First-principles data

| compound | space group | case | functional | remark | result |
|---|---|---|---|---|---|
| CuAsO₄ | I4̄, tetragonal | neutral interstitial H atom (Hᵢ), 24-site supercell, all Δμ = 0 relative to the elemental phases | optB86b-vdW | doubtful: it includes the strain energy of another functional's geometry | defect formation energy -1.42 eV |
| ZnInAsTe(112̄0) | R3m, rhombohedral | d_slab = 4.3 Å | DFT-r2SCAN | - | surface energy 0.37 J/m² |
| PtS2 | Pbca | sheet, 4 layers | TPSS | - | ionization potential 5.21 eV |
| Y₂PdSe(112̄0) | R3̄m, rhombohedral | d_slab = 7.9 Å | TM | - | work function 3.28 eV |